DFT results

F4 Pt1 Ti1 [P21/c] / r²SCAN+U / volume per atom 13.4 A^3/atom
Cu2 Mn1 Na1 O12 Tc4 [Immm] / r²SCAN+U+rVV10 / heat of formation -1.65 eV/atom
Mn2 O5 Y2 [Pnnm] / r²SCAN+U / heat of formation -3.04 eV/atom
Li2 O1 [P-62m] / r²SCAN / net magnetization 0.00 μ_B/atom